Calculated properties

formula  space group  method  remark  E_mix (ref. BaSrCl4 and BaSrI4, both R-3m) [meV/atom]
BaSrICl3  R3m  r2SCAN  doubtful: the cell and its end members may not have kept one structure  13.90
BaSrI2Cl2  R3m  LDA  doubtful: it includes the strain energy of another functional's geometry  86.94